1. CsNd12Co12Si12 in Cmmm, orthorhombic: r²SCAN+rVV10 (remark: 4f levels left out) calculated band-gap energy 0.00 eV